Computed values

When Pd$_{2}$PtFeMn$_{2}$ in No. 99 is calculated with MACE-MPA-0 (machine-learned potential) (remark: not the ground state), the formation enthalpy is -0.20 eV atom⁻¹.